r2SCAN+D3(BJ) predicts that trigonal Bi5SbSe4Te5 in P3m1, trigonal has an enthalpy of formation of -0.30 eV/atom.

DFT (PBEsol) predicts that Mg2HfSiAs4 in I-4 has an enthalpy of formation of -0.32 eV/atom.

rev-vdW-DF2 predicts that a 2D form of monoclinic ordered InTe0.5Se0.5 in Cm, monoclinic (1L) has an enthalpy of formation of -0.32 eV/atom.

DFT (PBEsol) predicts that InBP2 in R3m has an enthalpy of formation of 0.14 eV/atom.

PET-OMAD-S (machine-learned potential) gives orthorhombic NbSi6V2 in C222, orthorhombic an enthalpy of formation of -0.59 eV/atom.

DFT-LDA gives rhombohedral ordered PbSe0.8Te0.2 in R-3m, rhombohedral (remark: doubtful: it includes the strain energy of another functional's geometry) an enthalpy of formation of -0.47 eV/atom.

DFT (PBE) gives orthorhombic Cs2CuNbSe4 in Fddd, orthorhombic (remark: doubtful: it includes the strain energy of another functional's geometry) an enthalpy of formation of -0.98 eV/atom.

DFT-LDA gives trigonal CaGaGeH in P3m1, trigonal (remark: doubtful: it includes the strain energy of another functional's geometry) an enthalpy of formation of -0.57 eV/atom.

PET-OMat-S (machine-learned potential) predicts that rhombohedral Cr3Ga2Nb3 in R32, rhombohedral has an enthalpy of formation of -0.02 eV/atom.

DFT (PBE) predicts that Ca2SrMgSi2 in P21/c has an enthalpy of formation of -0.38 eV/atom.

AM05 predicts that cubic Ag4Li3Zn in Im-3m, cubic has an enthalpy of formation of -0.18 eV/atom.

PET-MAD-S 1.6 (machine-learned potential) gives a sheet of MoReS4 in Pm (1 layer) (remark: doubtful: it includes the strain energy of another functional's geometry) an enthalpy of formation of -0.68 eV/atom.

PBE+D3(BJ) predicts that NiAs-type SnCu in P63/mmc has an enthalpy of formation of 0.01 eV/atom.

DFT (PBEsol) gives orthorhombic Ba4GeIn2Mg2Si3 in Fmm2, orthorhombic an enthalpy of formation of -0.39 eV/atom.

PET-MAD-S 1.6+D3(BJ) (machine-learned potential) gives a 2D form of trigonal SSeW in P-3m1, trigonal (1L) an enthalpy of formation of -0.73 eV/atom.

PBE+D3 gives cubic AlN in F-43m, cubic (remark: doubtful: it includes the strain energy of another functional's geometry) an enthalpy of formation of -1.52 eV/atom. In the lab, AlN (hexagonal, P63mc) shows a formation enthalpy of -318 kJ/mol (298.15 K).